Relaxed structures from a DFT study of an Al vacancy near the interface of pseudomorphic Al0.5Ga0.5N on GaN(0001)

They can include metastable forms and reference structures, such as a clean host or a free molecule. Learned potentials proposed many of the starting structures, and made any amorphous part.

A periodic cell (Al39Ga120N160, charge +3), relaxed in r2SCAN:
319
Lattice="12.7344 0 0 0 11.0283 0 0 0 25.6158" pbc="T T T"
N 0.001 1.841 0.734
N 3.18 1.839 0.691
N 6.365 1.84 0.737
N 9.546 1.838 0.689
N 1.589 4.596 0.689
N 4.774 4.597 0.735
N 7.953 4.595 0.689
N 11.142 4.598 0.734
N 3.183 7.357 0.733
N 6.362 7.354 0.689
N 9.55 7.355 0.736
N 12.731 7.354 0.688
N 1.593 10.113 0.735
N 4.771 10.112 0.691
N 7.957 10.113 0.736
N 11.139 10.11 0.688
Ga 4.768 0.918 1.346
Ga 11.136 0.917 1.34
Ga 3.175 3.675 1.343
Ga 9.544 3.675 1.34
Ga 1.584 6.433 1.341
Ga 7.951 6.432 1.34
Ga 6.359 9.189 1.343
Ga 12.727 9.189 1.341
Ga 1.595 0.924 1.355
Ga 7.962 0.924 1.355
Ga 0.003 3.681 1.352
Ga 6.37 3.681 1.355
Ga 4.777 6.439 1.352
Ga 11.147 6.438 1.353
Ga 3.187 9.195 1.355
Ga 9.555 9.195 1.353
N 1.597 0.92 3.316
N 4.776 0.916 3.313
N 7.963 0.92 3.316
N 11.144 0.917 3.303
N 0.004 3.677 3.311
N 3.183 3.673 3.309
N 6.371 3.675 3.316
N 9.553 3.675 3.304
N 1.592 6.432 3.305
N 4.778 6.434 3.311
N 7.959 6.432 3.304
N 11.148 6.434 3.312
N 0.001 9.188 3.304
N 3.188 9.19 3.317
N 6.366 9.188 3.309
N 9.557 9.191 3.311
Ga 0 1.839 3.928
Ga 3.187 1.837 3.936
Ga 6.37 1.837 3.932
Ga 9.558 1.839 3.93
Ga 1.592 4.596 3.932
Ga 4.776 4.595 3.925
Ga 7.965 4.595 3.93
Ga 11.146 4.595 3.93
Ga 3.184 7.349 3.931
Ga 6.37 7.349 3.93
Ga 0.004 7.353 3.935
Ga 9.554 7.351 3.927
Ga 1.592 10.107 3.928
Ga 4.778 10.107 3.937
Ga 7.963 10.106 3.925
Ga 11.148 10.11 3.933
N 0.006 1.838 5.897
N 3.192 1.834 5.914
N 6.375 1.835 5.912
N 9.564 1.835 5.898
N 1.594 4.593 5.9
N 4.78 4.594 5.895
N 7.968 4.592 5.898
N 11.152 4.592 5.9
N 3.187 7.345 5.904
N 6.372 7.344 5.899
N 9.559 7.349 5.895
N 0.008 7.351 5.903
N 1.596 10.105 5.897
N 4.781 10.104 5.916
N 7.968 10.103 5.895
N 11.154 10.108 5.902
Ga 1.589 0.912 6.505
Ga 4.785 0.914 6.512
Ga 7.979 0.911 6.502
Ga 11.155 0.916 6.519
Ga 0.006 3.672 6.523
Ga 3.187 3.683 6.505
Ga 6.373 3.683 6.506
Ga 9.561 3.674 6.513
Ga 1.594 6.427 6.522
Ga 4.78 6.428 6.518
Ga 7.97 6.43 6.512
Ga 11.15 6.43 6.517
Ga 0.008 9.186 6.523
Ga 3.179 9.181 6.512
Ga 6.383 9.178 6.504
Ga 9.564 9.185 6.512
N 1.592 0.91 8.483
N 4.792 0.909 8.534
N 7.989 0.907 8.482
N 11.165 0.915 8.494
N 0.011 3.668 8.503
N 3.187 3.681 8.48
N 6.373 3.686 8.489
N 9.563 3.671 8.484
N 1.596 6.42 8.497
N 4.78 6.42 8.497
N 7.973 6.429 8.483
N 11.155 6.431 8.488
N 0.018 9.189 8.498
N 3.178 9.177 8.497
N 6.389 9.17 8.482
N 9.568 9.186 8.485
Ga 3.161 1.852 9.035
Ga 6.423 1.853 9.037
Ga 4.789 10.055 9.042
Ga 0.013 1.833 9.123
Ga 9.581 1.838 9.099
Ga 1.598 4.589 9.12
Ga 4.771 4.585 9.114
Ga 7.981 4.597 9.095
Ga 11.151 4.595 9.105
Ga 3.184 7.332 9.107
Ga 6.38 7.329 9.099
Ga 9.565 7.348 9.101
Ga 0.009 7.35 9.11
Ga 1.595 10.114 9.122
Ga 7.98 10.095 9.095
Ga 11.158 10.105 9.106
N 3.205 1.831 11.046
N 0.045 1.829 11.114
N 6.413 1.839 11.071
N 9.583 1.833 11.072
N 1.618 4.567 11.106
N 4.754 4.558 11.111
N 7.971 4.588 11.065
N 11.148 4.596 11.076
N 3.187 7.337 11.083
N 6.369 7.326 11.074
N 9.559 7.349 11.071
N 0.021 7.356 11.082
N 1.614 10.142 11.121
N 4.796 10.072 11.078
N 7.971 10.094 11.073
N 11.165 10.107 11.075
Ga 4.806 0.904 11.245
Ga 8.007 0.898 11.664
Ga 11.174 0.91 11.704
Ga 1.651 0.952 11.741
Ga 3.178 3.616 11.744
Ga 6.382 3.687 11.667
Ga 9.563 3.673 11.699
Ga 12.729 3.68 11.704
Ga 1.593 6.414 11.704
Ga 4.773 6.41 11.695
Ga 7.977 6.425 11.689
Ga 11.154 6.438 11.694
Ga 0.016 9.195 11.712
Ga 3.18 9.169 11.678
Ga 6.401 9.155 11.68
Ga 9.578 9.182 11.691
N 8.027 0.908 13.632
N 6.395 3.701 13.634
N 3.208 9.179 13.638
N 9.604 9.219 13.65
N 11.166 0.904 13.678
N 9.51 3.651 13.675
N 12.714 3.715 13.657
N 1.557 6.369 13.679
N 4.78 6.373 13.664
N 7.948 6.411 13.663
N 11.181 6.477 13.652
N 6.365 9.118 13.66
N 0.028 9.221 13.688
N 1.794 1.151 13.791
N 3.042 3.425 13.8
Al 9.62 1.841 14.261
N 3.042 1.907 14.326
Ga 12.73 1.906 14.312
Ga 4.747 4.506 14.307
Al 1.508 4.565 14.303
Al 7.99 4.628 14.261
Ga 11.117 4.628 14.283
Ga 3.15 7.273 14.286
Al 6.383 7.264 14.259
Al 0.009 7.368 14.265
Ga 9.566 7.367 14.276
Ga 7.99 10.08 14.288
Al 11.169 10.117 14.269
Ga 1.65 10.152 14.308
Ga 6.706 2.013 14.365
Al 4.786 9.697 14.365
N 3.046 1.876 15.881
N 9.49 1.822 16.143
N 7.9 4.577 16.144
N 6.314 7.335 16.142
N 4.726 10.095 16.132
N 6.377 1.859 16.204
N 12.714 1.882 16.242
N 1.508 4.599 16.171
N 4.778 4.606 16.23
N 11.139 4.628 16.232
N 12.688 7.35 16.151
N 3.198 7.379 16.225
N 9.564 7.377 16.226
N 1.614 10.144 16.231
N 7.978 10.126 16.226
N 11.099 10.1 16.155
Ga 4.715 0.939 16.704
Al 1.526 0.936 16.756
Al 7.97 0.903 16.827
Ga 11.104 0.915 16.826
Ga 3.123 3.714 16.774
Al 6.351 3.711 16.828
Ga 9.524 3.679 16.819
Al 12.692 3.7 16.831
Ga 1.552 6.449 16.829
Al 4.762 6.443 16.81
Ga 7.946 6.434 16.819
Al 11.13 6.449 16.811
Al 3.149 9.191 16.828
Ga 6.381 9.175 16.836
Al 9.555 9.193 16.812
Ga 12.704 9.192 16.817
N 1.623 0.962 18.635
N 4.703 0.921 18.66
N 7.973 0.945 18.691
N 0.01 3.71 18.701
N 3.129 3.652 18.713
N 6.385 3.702 18.689
N 4.794 6.457 18.686
N 11.164 6.466 18.693
N 3.205 9.217 18.688
N 9.571 9.219 18.692
N 11.092 0.909 18.764
N 9.499 3.664 18.761
N 1.547 6.425 18.765
N 7.91 6.421 18.759
N 6.318 9.18 18.758
N 12.693 9.185 18.758
Al 3.158 1.845 19.325
Ga 6.348 1.847 19.33
Ga 12.727 1.855 19.34
Al 1.565 4.599 19.338
Ga 4.761 4.603 19.34
Al 6.346 7.351 19.349
Ga 1.586 10.133 19.337
Al 4.751 10.123 19.321
Al 11.124 10.114 19.349
Al 9.53 1.846 19.352
Al 7.941 4.6 19.35
Ga 11.128 4.615 19.356
Ga 3.178 7.361 19.355
Ga 9.546 7.365 19.353
Al 12.715 7.361 19.351
Ga 7.959 10.118 19.358
N 3.139 1.823 21.203
N 9.501 1.824 21.229
N 1.55 4.58 21.218
N 7.909 4.581 21.228
N 6.318 7.339 21.226
N 12.689 7.34 21.229
N 4.729 10.107 21.203
N 11.096 10.095 21.229
N 0.024 1.86 21.286
N 6.378 1.858 21.276
N 4.79 4.617 21.284
N 11.16 4.62 21.3
N 3.205 7.38 21.296
N 9.569 7.376 21.299
N 1.614 10.141 21.282
N 7.978 10.133 21.297
Al 1.588 0.93 21.874
Ga 4.752 0.922 21.877
Al 7.949 0.928 21.876
Ga 11.123 0.92 21.877
Ga 3.162 3.674 21.876
Al 6.357 3.683 21.872
Ga 9.529 3.678 21.883
Al 12.73 3.685 21.873
Ga 1.572 6.434 21.878
Al 4.768 6.441 21.877
Ga 7.938 6.435 21.881
Al 11.137 6.444 21.881
Al 3.179 9.206 21.869
Ga 6.343 9.194 21.875
Al 9.546 9.198 21.882
Ga 12.717 9.194 21.877
N 1.623 0.946 23.761
N 4.733 0.904 23.825
N 7.984 0.946 23.763
N 11.102 0.905 23.827
N 0.03 3.701 23.762
N 3.143 3.658 23.825
N 6.394 3.699 23.76
N 9.508 3.661 23.83
N 1.552 6.417 23.827
N 7.917 6.418 23.83
N 4.804 6.456 23.764
N 11.172 6.46 23.768
N 3.214 9.218 23.758
N 6.323 9.176 23.825
N 9.579 9.216 23.768
N 12.696 9.177 23.827
Ga 0 1.846 24.4
Al 3.174 1.84 24.411
Ga 6.364 1.845 24.403
Al 9.54 1.84 24.408
Al 1.582 4.597 24.407
Ga 4.773 4.601 24.401
Al 7.947 4.597 24.408
Ga 11.142 4.603 24.4
Ga 3.182 7.361 24.398
Al 6.356 7.355 24.408
Ga 9.549 7.36 24.403
Al 12.726 7.355 24.408
Ga 1.593 10.118 24.401
Al 4.765 10.112 24.409
Ga 7.956 10.117 24.401
Al 11.134 10.112 24.408

A periodic cell (Al39Ga120N160, net moment 1 μB), relaxed in r2SCAN:
319
Lattice="12.7344 0 0 0 11.0283 0 0 0 25.6158" pbc="T T T"
N 0.002 1.839 0.729
N 3.182 1.837 0.682
N 6.369 1.839 0.728
N 9.549 1.837 0.683
N 1.59 4.594 0.683
N 4.777 4.596 0.728
N 7.957 4.594 0.683
N 11.144 4.596 0.729
N 3.185 7.353 0.729
N 6.365 7.351 0.683
N 9.552 7.353 0.729
N 12.732 7.351 0.684
N 1.593 10.11 0.728
N 4.774 10.108 0.682
N 7.961 10.11 0.729
N 11.141 10.108 0.684
Ga 4.77 0.916 1.339
Ga 11.137 0.916 1.34
Ga 3.178 3.673 1.339
Ga 9.545 3.673 1.34
Ga 1.586 6.43 1.34
Ga 7.954 6.43 1.34
Ga 6.362 9.187 1.339
Ga 12.729 9.187 1.34
Ga 1.597 0.922 1.352
Ga 7.964 0.922 1.352
Ga 0.005 3.679 1.352
Ga 6.372 3.679 1.351
Ga 4.781 6.436 1.351
Ga 11.148 6.436 1.352
Ga 3.189 9.194 1.351
Ga 9.556 9.193 1.352
N 1.594 0.92 3.305
N 4.773 0.918 3.296
N 7.961 0.92 3.304
N 11.14 0.918 3.298
N 0.002 3.677 3.305
N 3.182 3.675 3.297
N 6.369 3.677 3.304
N 9.549 3.675 3.297
N 1.59 6.432 3.297
N 4.777 6.434 3.304
N 7.957 6.433 3.297
N 11.144 6.435 3.305
N 3.185 9.192 3.304
N 6.365 9.19 3.297
N 9.553 9.191 3.305
N 12.732 9.19 3.298
Ga -0.001 1.837 3.934
Ga 3.185 1.839 3.937
Ga 6.367 1.838 3.933
Ga 9.551 1.839 3.937
Ga 1.593 4.596 3.937
Ga 4.775 4.595 3.933
Ga 7.96 4.596 3.937
Ga 11.141 4.595 3.933
Ga 0.001 7.353 3.937
Ga 3.183 7.352 3.932
Ga 6.368 7.353 3.937
Ga 9.55 7.352 3.935
Ga 1.591 10.109 3.934
Ga 4.777 10.11 3.937
Ga 7.958 10.109 3.934
Ga 11.143 10.11 3.938
N 0 1.838 5.891
N 3.184 1.839 5.891
N 6.367 1.838 5.889
N 9.551 1.839 5.892
N 1.593 4.596 5.892
N 4.775 4.596 5.889
N 7.96 4.596 5.891
N 11.142 4.596 5.89
N 0 7.353 5.892
N 3.184 7.352 5.888
N 6.368 7.353 5.891
N 9.55 7.353 5.891
N 1.591 10.109 5.891
N 4.776 10.11 5.891
N 7.959 10.11 5.89
N 11.142 10.11 5.893
Ga 1.592 0.919 6.525
Ga 4.776 0.919 6.525
Ga 7.959 0.919 6.526
Ga 11.142 0.919 6.525
Ga 3.185 3.676 6.525
Ga 6.368 3.676 6.523
Ga 9.551 3.677 6.526
Ga 12.733 3.677 6.523
Ga 1.592 6.435 6.524
Ga 4.775 6.434 6.524
Ga 7.959 6.434 6.527
Ga 11.142 6.434 6.526
Ga 0 9.191 6.525
Ga 3.184 9.19 6.524
Ga 6.368 9.191 6.526
Ga 9.55 9.191 6.528
N 1.593 0.919 8.484
N 4.776 0.919 8.479
N 7.959 0.919 8.482
N 11.141 0.919 8.48
N 3.184 3.677 8.48
N 6.37 3.676 8.477
N 9.551 3.677 8.481
N 12.732 3.678 8.479
N 1.592 6.436 8.479
N 4.776 6.436 8.48
N 7.959 6.434 8.482
N 11.141 6.434 8.484
N 3.184 9.188 8.479
N 6.368 9.191 8.48
N 9.55 9.192 8.486
N 12.733 9.191 8.48
Ga 3.189 1.838 9.114
Ga 6.366 1.838 9.118
Ga 9.55 1.839 9.116
Ga 12.732 1.84 9.111
Ga 1.591 4.597 9.108
Ga 4.779 4.596 9.11
Ga 7.96 4.596 9.115
Ga 11.141 4.595 9.117
Ga 0.001 7.353 9.115
Ga 3.184 7.352 9.118
Ga 6.369 7.355 9.116
Ga 9.549 7.353 9.119
Ga 1.592 10.105 9.112
Ga 4.776 10.11 9.117
Ga 7.956 10.111 9.122
Ga 11.143 10.111 9.117
N 3.191 1.84 11.076
N 6.366 1.841 11.066
N 9.553 1.84 11.07
N 12.731 1.842 11.068
N 1.589 4.597 11.059
N 4.782 4.595 11.062
N 7.964 4.599 11.07
N 11.14 4.596 11.077
N 3.181 7.346 11.078
N 0.001 7.354 11.071
N 6.371 7.355 11.07
N 9.548 7.354 11.078
N 1.593 10.102 11.067
N 4.774 10.107 11.062
N 7.954 10.11 11.079
N 11.146 10.113 11.074
Ga 1.605 0.923 11.679
Ga 7.954 0.924 11.709
Ga 11.142 0.922 11.713
Ga 0.002 3.678 11.699
Ga 3.187 3.671 11.691
Ga 6.37 3.674 11.7
Ga 9.548 3.675 11.712
Ga 1.589 6.43 11.712
Ga 4.78 6.431 11.701
Ga 7.957 6.433 11.714
Ga 11.142 6.436 11.703
Ga 0.001 9.191 11.713
Ga 3.189 9.191 11.702
Ga 6.359 9.193 11.72
Ga 9.55 9.195 11.706
Ga 4.775 0.919 11.751
N 1.402 0.809 13.585
N 4.906 0.803 13.636
N 3.153 3.936 13.598
N 8.01 0.941 13.659
N 11.1 0.905 13.683
N 0.02 3.702 13.66
N 6.411 3.696 13.657
N 9.521 3.659 13.682
N 1.546 6.433 13.683
N 7.935 6.41 13.683
N 4.819 6.463 13.658
N 11.168 6.451 13.659
N 3.218 9.194 13.66
N 6.35 9.15 13.686
N 9.583 9.21 13.661
N 12.693 9.162 13.682
Ga 6.357 1.836 14.271
Al 9.547 1.843 14.265
Ga 12.705 1.867 14.295
Al 1.545 4.623 14.282
Ga 4.817 4.605 14.283
Al 7.965 4.593 14.264
Ga 11.131 4.602 14.278
Ga 3.189 7.343 14.274
Al 6.381 7.349 14.266
Ga 9.549 7.357 14.275
Al 12.72 7.354 14.265
Ga 1.605 10.066 14.29
Al 4.78 10.102 14.266
Ga 7.955 10.116 14.27
Al 11.141 10.113 14.262
N 9.517 1.822 16.163
N 0.016 1.858 16.245
N 6.406 1.858 16.238
N 1.547 4.58 16.169
N 4.813 4.616 16.238
N 7.927 4.574 16.163
N 11.17 4.612 16.239
N 6.339 7.328 16.164
N 12.695 7.33 16.163
N 3.212 7.365 16.238
N 9.58 7.369 16.237
N 1.617 10.112 16.242
N 4.744 10.075 16.167
N 7.988 10.127 16.235
N 11.108 10.091 16.161
N 3.145 1.818 16.439
Al 1.541 0.888 16.814
Ga 4.809 0.89 16.792
Al 7.966 0.921 16.799
Ga 11.12 0.911 16.811
Ga 3.177 3.719 16.805
Al 6.375 3.675 16.806
Ga 9.541 3.671 16.81
Al 12.732 3.679 16.814
Ga 1.58 6.438 16.811
Al 4.784 6.44 16.803
Ga 7.953 6.425 16.808
Al 11.142 6.434 16.805
Al 3.19 9.188 16.808
Ga 6.365 9.179 16.805
Al 9.551 9.192 16.799
Ga 12.715 9.177 16.809
N 1.613 0.931 18.707
N 7.995 0.938 18.696
N 0.032 3.696 18.704
N 6.403 3.696 18.699
N 4.811 6.454 18.697
N 11.175 6.452 18.698
N 3.217 9.207 18.7
N 9.585 9.21 18.695
N 4.75 0.894 18.769
N 11.107 0.899 18.769
N 3.15 3.667 18.773
N 9.518 3.656 18.769
N 1.557 6.416 18.769
N 7.927 6.413 18.768
N 6.337 9.168 18.767
N 12.698 9.169 18.768
Al 3.179 1.833 19.324
Ga 6.378 1.842 19.338
Al 9.543 1.835 19.338
Ga 12.732 1.844 19.346
Al 1.582 4.595 19.341
Ga 4.788 4.602 19.341
Al 7.955 4.592 19.338
Ga 11.145 4.6 19.342
Al 6.364 7.348 19.337
Al 12.726 7.348 19.34
Ga 3.191 7.353 19.34
Ga 9.556 7.357 19.338
Ga 1.597 10.102 19.344
Al 4.773 10.101 19.337
Ga 7.966 10.113 19.336
Al 11.135 10.105 19.338
N 3.147 1.817 21.22
N 9.514 1.817 21.23
N 1.555 4.574 21.231
N 7.923 4.574 21.229
N 6.331 7.33 21.229
N 12.698 7.331 21.23
N 4.739 10.087 21.228
N 11.106 10.088 21.229
N 0.029 1.856 21.302
N 6.398 1.856 21.299
N 4.807 4.613 21.3
N 11.172 4.613 21.301
N 3.214 7.369 21.3
N 9.581 7.37 21.299
N 1.622 10.125 21.301
N 7.99 10.127 21.298
Al 1.597 0.921 21.867
Ga 4.765 0.913 21.865
Al 7.963 0.92 21.87
Ga 11.131 0.912 21.871
Al 0.003 3.679 21.872
Ga 3.174 3.668 21.866
Al 6.372 3.678 21.87
Ga 9.54 3.67 21.87
Ga 1.582 6.428 21.87
Al 4.78 6.435 21.871
Ga 7.95 6.427 21.869
Al 11.145 6.436 21.871
Al 3.188 9.191 21.87
Ga 6.359 9.184 21.868
Al 9.554 9.192 21.87
Ga 12.723 9.184 21.871
N 1.628 0.94 23.761
N 4.74 0.899 23.823
N 7.995 0.939 23.763
N 11.108 0.898 23.827
N 0.035 3.697 23.764
N 3.149 3.655 23.824
N 6.403 3.696 23.763
N 9.516 3.656 23.827
N 1.557 6.413 23.827
N 7.924 6.413 23.826
N 4.811 6.454 23.764
N 11.178 6.454 23.764
N 3.219 9.21 23.763
N 6.333 9.17 23.825
N 9.586 9.211 23.763
N 12.699 9.17 23.827
Ga 0.005 1.84 24.394
Al 3.181 1.836 24.401
Ga 6.371 1.84 24.393
Al 9.547 1.836 24.403
Al 1.589 4.593 24.402
Ga 4.78 4.597 24.394
Al 7.956 4.593 24.402
Ga 11.147 4.598 24.395
Ga 3.189 7.355 24.395
Al 6.364 7.35 24.402
Ga 9.555 7.355 24.395
Al 12.731 7.35 24.403
Ga 1.597 10.112 24.394
Al 4.772 10.108 24.401
Ga 7.964 10.112 24.394
Al 11.139 10.107 24.403

A periodic cell (Al39Ga120N160, charge +2, net moment 1 μB), relaxed in r2SCAN:
319
Lattice="12.7344 0 0 0 11.0283 0 0 0 25.6158" pbc="T T T"
N 0.006 1.84 0.733
N 3.184 1.838 0.687
N 6.37 1.84 0.731
N 9.553 1.837 0.687
N 1.593 4.594 0.685
N 4.779 4.596 0.731
N 7.959 4.594 0.685
N 11.149 4.596 0.731
N 0.002 7.353 0.685
N 3.188 7.355 0.729
N 6.367 7.352 0.686
N 9.555 7.354 0.733
N 1.597 10.113 0.733
N 4.775 10.11 0.686
N 7.963 10.111 0.733
N 11.145 10.11 0.688
Ga 4.772 0.917 1.341
Ga 11.14 0.918 1.342
Ga 3.181 3.674 1.342
Ga 9.547 3.674 1.339
Ga 1.589 6.431 1.338
Ga 7.955 6.431 1.34
Ga 6.364 9.188 1.34
Ga 12.732 9.189 1.342
Ga 1.6 0.924 1.356
Ga 7.966 0.923 1.352
Ga 0.008 3.68 1.354
Ga 6.374 3.68 1.351
Ga 4.783 6.438 1.351
Ga 11.15 6.438 1.35
Ga 3.191 9.195 1.353
Ga 9.558 9.195 1.353
N 1.59 0.926 3.316
N 4.769 0.925 3.304
N 7.956 0.926 3.309
N 11.136 0.925 3.306
N 3.179 3.68 3.304
N 6.365 3.683 3.307
N 9.543 3.681 3.301
N 12.732 3.682 3.312
N 1.587 6.439 3.299
N 4.774 6.441 3.308
N 7.952 6.438 3.301
N 11.14 6.441 3.307
N 3.181 9.199 3.311
N 6.361 9.196 3.301
N 9.547 9.198 3.31
N 12.73 9.197 3.305
Ga 3.181 1.845 3.937
Ga 6.362 1.845 3.93
Ga 9.543 1.846 3.934
Ga 12.729 1.844 3.934
Ga 1.589 4.604 3.93
Ga 4.773 4.602 3.929
Ga 7.954 4.603 3.934
Ga 11.134 4.602 3.927
Ga 3.18 7.358 3.928
Ga 6.364 7.361 3.934
Ga 9.544 7.358 3.929
Ga 12.73 7.358 3.93
Ga 1.588 10.116 3.935
Ga 4.774 10.116 3.934
Ga 7.952 10.117 3.933
Ga 11.137 10.116 3.932
N 3.173 1.849 5.908
N 6.355 1.849 5.894
N 9.534 1.849 5.899
N 12.723 1.847 5.907
N 1.582 4.61 5.892
N 4.77 4.607 5.892
N 7.946 4.606 5.897
N 11.128 4.607 5.891
N 3.176 7.365 5.893
N 6.359 7.368 5.897
N 9.538 7.364 5.893
N 12.723 7.363 5.893
N 1.584 10.122 5.91
N 4.768 10.122 5.899
N 7.946 10.123 5.9
N 11.13 10.12 5.897
Ga 1.582 0.933 6.522
Ga 4.771 0.929 6.518
Ga 7.941 0.932 6.527
Ga 11.121 0.929 6.511
Ga 3.176 3.697 6.51
Ga 6.357 3.684 6.524
Ga 9.536 3.689 6.518
Ga 12.721 3.697 6.506
Ga 1.583 6.449 6.513
Ga 4.769 6.446 6.517
Ga 7.947 6.445 6.519
Ga 11.128 6.446 6.514
Ga 3.183 9.198 6.518
Ga 6.356 9.203 6.527
Ga 9.534 9.2 6.518
Ga 12.718 9.199 6.51
N 1.576 0.939 8.535
N 4.762 0.934 8.489
N 7.928 0.937 8.501
N 11.109 0.932 8.484
N 3.171 3.707 8.473
N 6.352 3.681 8.493
N 9.531 3.691 8.483
N 12.713 3.704 8.476
N 7.942 6.449 8.482
N 1.578 6.455 8.475
N 4.766 6.452 8.479
N 11.124 6.452 8.481
N 3.182 9.203 8.496
N 6.346 9.213 8.496
N 9.53 9.207 8.486
N 12.713 9.203 8.483
Ga 3.203 1.888 9.074
Ga 6.339 1.852 9.14
Ga 9.516 1.859 9.109
Ga 12.679 1.875 9.053
Ga 1.578 4.621 9.098
Ga 4.769 4.618 9.111
Ga 7.939 4.613 9.109
Ga 11.114 4.618 9.101
Ga 3.175 7.355 9.108
Ga 6.354 7.372 9.109
Ga 9.529 7.368 9.106
Ga 12.718 7.36 9.101
Ga 1.578 10.089 9.063
Ga 4.767 10.137 9.132
Ga 7.94 10.125 9.118
Ga 11.119 10.121 9.102
N 1.564 4.623 11.044
N 6.296 1.84 11.133
N 3.166 1.894 11.084
N 9.512 1.856 11.078
N 12.685 1.865 11.081
N 4.766 4.617 11.057
N 7.938 4.612 11.072
N 11.113 4.614 11.069
N 3.167 7.364 11.074
N 6.356 7.384 11.069
N 9.529 7.372 11.072
N 12.719 7.377 11.066
N 1.577 10.115 11.094
N 7.938 10.131 11.085
N 11.126 10.129 11.072
N 4.753 10.16 11.119
Ga 1.574 0.954 11.291
Ga 7.913 0.936 11.711
Ga 11.09 0.929 11.684
Ga 6.342 3.7 11.707
Ga 9.521 3.698 11.704
Ga 12.719 3.726 11.666
Ga 1.573 6.448 11.707
Ga 4.774 6.446 11.698
Ga 7.938 6.451 11.705
Ga 11.121 6.457 11.681
Ga 3.19 9.187 11.69
Ga 6.353 9.21 11.718
Ga 9.526 9.206 11.699
Ga 12.702 9.2 11.691
Ga 4.686 0.959 11.789
Ga 3.164 3.747 11.768
N 0.014 3.734 13.627
N 3.147 3.904 13.626
N 4.842 6.499 13.646
N 11.153 6.482 13.641
N 3.231 9.184 13.649
N 11.076 0.918 13.667
N 7.921 0.954 13.672
N 6.394 3.711 13.661
N 9.508 3.672 13.679
N 7.93 6.433 13.676
N 1.52 6.468 13.675
N 6.335 9.202 13.689
N 9.578 9.236 13.658
N 12.699 9.212 13.673
N 4.593 0.919 13.903
Al 1.612 4.625 14.238
Ga 4.758 4.614 14.243
Ga 6.329 1.902 14.338
Al 9.473 1.861 14.264
Al 7.946 4.617 14.264
Ga 11.097 4.653 14.271
Ga 3.2 7.282 14.266
Al 12.705 7.346 14.265
Al 6.382 7.37 14.267
Ga 9.534 7.377 14.277
Al 4.773 10.048 14.325
Ga 7.951 10.127 14.292
Al 11.126 10.124 14.276
Ga 12.433 2.042 14.353
Ga 1.629 9.82 14.367
N 3.298 1.245 14.523
N 3.282 1.617 15.911
N 1.57 4.558 16.136
N 0.068 1.84 16.187
N 9.544 1.814 16.152
N 4.84 4.603 16.213
N 7.946 4.57 16.157
N 11.19 4.603 16.221
N 3.225 7.346 16.223
N 6.357 7.318 16.16
N 12.706 7.325 16.154
N 9.594 7.365 16.231
N 4.775 10.03 16.193
N 1.633 10.08 16.229
N 8.006 10.121 16.243
N 11.122 10.085 16.159
N 6.439 1.853 16.267
Al 1.63 0.876 16.731
Ga 3.217 3.67 16.684
Ga 4.872 0.845 16.826
Al 7.997 0.911 16.823
Ga 11.132 0.888 16.829
Al 0.031 3.696 16.808
Al 6.396 3.681 16.816
Ga 9.554 3.67 16.816
Ga 1.597 6.415 16.806
Al 4.803 6.42 16.8
Ga 7.968 6.417 16.816
Al 11.152 6.428 16.81
Al 3.229 9.146 16.838
Ga 6.401 9.148 16.835
Al 9.563 9.181 16.814
Ga 12.706 9.156 16.836
N 1.665 0.931 18.614
N 8.021 0.928 18.703
N 3.17 3.61 18.666
N 0.049 3.678 18.678
N 6.424 3.687 18.697
N 4.825 6.439 18.688
N 11.194 6.442 18.692
N 3.234 9.191 18.704
N 9.606 9.201 18.697
N 4.766 0.881 18.752
N 11.138 0.892 18.76
N 9.538 3.648 18.762
N 1.575 6.396 18.753
N 7.946 6.404 18.766
N 6.358 9.155 18.778
N 12.72 9.162 18.768
Ga 0.041 1.83 19.328
Al 3.204 1.819 19.318
Ga 6.402 1.837 19.347
Al 1.614 4.566 19.308
Ga 4.794 4.577 19.317
Al 7.973 4.585 19.347
Ga 11.166 4.59 19.346
Al 0.013 7.33 19.345
Ga 3.207 7.332 19.349
Al 6.379 7.331 19.349
Ga 9.574 7.346 19.35
Ga 1.621 10.107 19.335
Al 4.792 10.085 19.349
Al 9.567 1.83 19.35
Ga 7.987 10.102 19.357
Al 11.152 10.094 19.352
N 3.161 1.807 21.202
N 9.534 1.809 21.23
N 1.579 4.558 21.197
N 7.939 4.566 21.23
N 6.343 7.319 21.231
N 12.715 7.322 21.226
N 4.754 10.08 21.228
N 11.122 10.081 21.23
N 0.054 1.844 21.277
N 6.412 1.846 21.295
N 4.812 4.599 21.275
N 11.192 4.604 21.294
N 3.226 7.36 21.296
N 9.597 7.362 21.3
N 1.637 10.126 21.283
N 8.005 10.118 21.304
Al 1.614 0.915 21.872
Ga 4.779 0.906 21.871
Al 7.979 0.914 21.878
Ga 11.152 0.907 21.875
Al 0.025 3.669 21.862
Ga 3.188 3.658 21.867
Al 6.382 3.672 21.868
Ga 9.557 3.664 21.878
Ga 1.597 6.411 21.868
Al 4.791 6.422 21.87
Ga 7.963 6.419 21.878
Al 11.161 6.428 21.876
Ga 0.006 9.177 21.873
Al 3.2 9.184 21.871
Ga 6.371 9.174 21.878
Al 9.569 9.185 21.881
N 1.638 0.936 23.759
N 4.748 0.896 23.823
N 8.004 0.937 23.766
N 11.121 0.897 23.826
N 3.157 3.65 23.819
N 0.048 3.691 23.754
N 6.409 3.694 23.759
N 9.526 3.653 23.828
N 1.566 6.405 23.821
N 4.819 6.446 23.76
N 7.933 6.41 23.829
N 11.188 6.449 23.764
N 3.226 9.207 23.761
N 6.34 9.166 23.829
N 9.597 9.208 23.768
N 12.711 9.167 23.825
Ga 0.016 1.838 24.398
Al 3.189 1.833 24.406
Ga 6.38 1.838 24.397
Al 9.557 1.833 24.407
Al 1.597 4.587 24.404
Ga 4.787 4.593 24.397
Al 7.963 4.59 24.404
Ga 11.159 4.593 24.396
Al 0.006 7.346 24.404
Ga 3.196 7.35 24.395
Al 6.371 7.346 24.405
Ga 9.564 7.351 24.4
Ga 1.606 10.109 24.399
Al 4.779 10.104 24.405
Ga 7.972 10.109 24.4
Al 11.149 10.105 24.407
